DFT results

Calculations on W₅TiAl₂ [P4̄m2] with HSE yield a V/N of 15.3 Å^3/atom.